Computed values

[DFT-HSE06] gallium nitride, interstitial Li complexed with a Cd dopant on a Ga site, charge +1, spin 1/2, about Cs symmetry, nucleus: Cd with 4 N at 2.10 to 2.21 Å and 1 Li at 2.40 Å, part of the defect, 2.19 Å from the atom with the most spin (remark: the isotropic part lacks core polarization): smallest-magnitude principal value of the ¹¹¹Cd hyperfine tensor = 315 MHz, ¹¹¹Cd principal hyperfine coupling of intermediate magnitude = 456 MHz, largest-magnitude eigenvalue of the ¹¹¹Cd hyperfine tensor A = 467 MHz